Formula  Symmetry  Method  Remark  net magnetic moment μ [μB/atom]
CrVNb  Imma  r²SCAN  the magnetic order is undecided  0.00
TiZr2N2  C2/m  r²SCAN  -  0.00
FeAl6Ge2  P-62m  r²SCAN  the magnetic order is undecided  0.00
IrFe2  I4/mmm  r²SCAN  -  2.31
InAuI4  I-4  r²SCAN+rVV10  -  0.00
alpha-SrCN2  Pnma  r²SCAN+rVV10  -  0.00
Zn2TeS  Cm  r²SCAN  -  0.00
V2CoF9  P-3m1  r²SCAN  -  0.00
Bi5Al2O12  C2/m  r²SCAN  the magnetic order is undecided  0.05
orthorhombic dimanganese boride  -  r²SCAN  -  0.00
GdLa3O  Pm-3m  r²SCAN  -  0.00
C15H8O2NF3  Cc  HSE06+D3  -  0.00
rubidium ditungstate  P21/c  r²SCAN  -  0.00
SrV4O9  P4/n  r²SCAN+U  the magnetic order is undecided  0.00
Ni2HoCaAs2  P63/mmc  r²SCAN  4f moments left out  0.00
Cu2Cr3SbS8  R-3m  r²SCAN  -  0.00
RbNa2FeO3  Pnma  r²SCAN+U  -  0.00
Ga3InO6  Cm  r²SCAN+rVV10  -  0.00
rubidium hexafluoroscandate  Fm-3m  r²SCAN  -  0.00
tetragonal scheelite bismuth vanadate  -  r²SCAN  -  0.00
CrMgF6  R-3  r²SCANh  the magnetic order is undecided  0.25
Fe4Sr2GeP3  Amm2  r²SCAN  -  0.00
MnYSi  P4/nmm  r²SCAN  -  0.00
HgTi  P4/mmm  r²SCAN  -  0.00
Y2PS  R-3m  r²SCAN  -  0.00
TaUC2  R-3m  r²SCAN  -  0.00
sulfur  Pnnm  r²SCAN+rVV10  -  0.00
NiTiAs  Pnma  r²SCAN  -  0.00
Sn2Pt2Ba  P21/m  r²SCAN  -  0.00
V2Ba3O7  I4/mmm  r²SCAN+U  -  0.00
Cd4OS3  Pmn21  r²SCAN+rVV10  -  0.00
Pd3La2P4  P-4m2  r²SCAN  -  0.00